DFT results

With GFN1-xTB (tight binding), we obtain for trigonal ZrWSSe3 in P3m1 (remark: doubtful: it relaxed to a cell whose proportions differ from the given one's by over 8%) an elastic stiffness c33 of 75.91 GPa, an elastic stiffness c44 of 6.87 GPa and a Hill-averaged Poisson ratio of 0.321.
Calculations on CsNa2Sb in R3m with revTPSS (remark: doubtful: it includes the strain energy of another functional's geometry) yield a formation energy of -0.42 eV atom⁻¹.